Cd3HgZn4Se8 in R3m, No. 160 was studied in DFT (PBE), where its enthalpy of formation equals -0.59 eV per atom.